trigonal Ru2Os6B10H (P-3m1, #164) by r2SCAN meta-GGA -> formation energy -0.26 eV atom⁻¹
tetragonal NaInAl2Te4 (I422, #97) by r2SCAN+rVV10 -> volumetric mass density 4.95 g cm⁻³, energy relative to the most stable decomposition products 17 meV/atom, cohesive energy 3.29 eV atom⁻¹
AgPt3O6 (Cmmm) by r2SCAN meta-GGA -> flat-surface solar absorptance 66 %, visible light transmittance of a film 200 nm thick 0.0 %
tetragonal ThSnPo (P4/nmm, #129) by r2SCAN+rVV10 -> magnetization M 0.00 μ_B/atom